Q: What does binary-encounter-Bethe (BEB) theory on Hartree-Fock orbitals with an ωB97M-V threshold give for gaseous TiCpMe2 (name: (cyclopentadienyl)dimethyltitanium) (remark: not checked against measurements)?
A: The total electron-impact ionization cross section at 8 eV is 0.0694 Å², the total electron-impact ionization cross section at 10 eV is 0.404 Å², the total electron-impact ionization cross section at 12 eV is 1.63 Å², the total electron-impact ionization cross section at 15 eV is 3.63 Å² and the total electron-impact ionization cross section at 20 eV is 8.11 Å².